Computed values

1. Ta4WC5, (100) film, about 14 Å thick ({211} on the underlying cubic axes), with Hf for the outermost Ta: HSE06 work function 3.62 eV
2. Ta2Ti3C5 (space group No. 71), (010) slab, 4.4 Å thick layer: r²SCAN work function 3.42 eV
3. Sc4Rh2AuCu (space group R-3m), (10-10) surface, 6.6 Å film: PBEsol work function 3.49 eV
4. Pt2Sn (space group No. 139), (100) slab, 9.8 Å thick layer: MS-PBEl work function 4.76 eV
5. Bi2Te3-type In2Te3, sheet, number of layers: 1: optB88-vdW work function 5.52 eV
6. Zr4NbC4 (space group I4/m), (001) surface, 4.7 Å film: PBEsol work function 3.42 eV
7. Rh2AgGa2 (space group No. 127), (100) slab, 10.6 Å thick layer: optPBE-vdW work function 4.68 eV
8. VAu3 (space group No. 129), (001) slab, 13.3 Å thick layer: r2SCAN+SOC work function 5.03 eV
9. Zr2TiGa2 (space group No. 127), (100) slab, 10.5 Å thick layer: r2SCAN+D3(BJ)-ATM work function 3.80 eV
10. Ir2CoZn, (110) film, approximately 8 Å thick: N12 work function 4.74 eV
11. La3CoBi (space group I4/mcm), (100) surface, 14.9 Å film: PBEsol work function 2.36 eV
12. LaAgPb (space group No. 186), (11-20) slab, 9.7 Å thick layer: PBEsol work function 3.54 eV
13. MgTi2Nb (space group No. 123), (110) slab, 9.3 Å thick layer: r²SCAN work function 4.27 eV
14. Ca2Au2Zn, (100) film, about 11 Å thick (on the ordered crystal's own axes): BEEF-vdW work function 3.08 eV
15. Y2NiZn, (110) film, about 10 Å thick, with scandium in place of the outermost yttrium: BEEF-vdW work function 3.66 eV
16. full-Heusler HfNi2Sn (space group Fm-3m), (110) surface, 6.6 Å film: PBEsol work function 4.27 eV
17. LaRhGe (space group No. 12), (110) slab, 8.2 Å thick layer: HSE06 work function 4.00 eV
18. SnHgS2 (space group No. 2), (100) slab, 3.7 Å thick layer: PBEsol work function 5.64 eV
19. FeAl6Si2 (space group P-62m), (10-10) surface, 11.5 Å film: HSE06 work function 3.85 eV
20. SrZn2Al5 (space group No. 71), (010) slab, 18.3 Å thick layer: HSE06 work function 4.03 eV
21. Pt2Ni5Ga2 (space group No. 12), (110) slab, 13.5 Å thick layer: HSE06 work function 4.86 eV
22. LaPd4In2, (101) film, ≈9-Å-thick layer with the outermost In substituted by Cd, indices in the ordered crystal's lattice basis: PBEsol work function 4.47 eV
23. Mg2Rh3In (space group No. 65), (100) slab, 11.0 Å thick layer: r²SCAN work function 4.38 eV
24. KSrBi, (10-10) film, about 10 Å thick: r²SCAN work function 3.55 eV
25. Nb, (001) film, about 14 Å thick: r²SCAN work function 4.62 eV
26. LaSc2Ga4 (space group No. 71), (010) slab, 8.3 Å thick layer: r²SCAN work function 3.67 eV
27. PtAg3 (space group C2/m), (010) surface, 5.7 Å film: PBEsol work function 4.56 eV
28. NiSb2 (space group No. 205), (001) slab, 9.3 Å thick layer: HSE06 work function 4.31 eV
29. Mg3Rh2Zn4 (space group No. 12), (100) slab, 16.6 Å thick layer: r²SCAN work function 3.82 eV
30. Mn2FeCo (space group No. 160), (11-20) slab, 3.6 Å thick layer: r²SCAN (remark: doubtful) work function 3.71 eV
31. Ru3Ga2Al (space group No. 65), (010) slab, 12.7 Å thick layer: HSE06 work function 4.68 eV
32. Zr4CrZn3 (space group P4/mmm), (110) surface, 11.6 Å film: HISS (remark: doubtful) work function 4.17 eV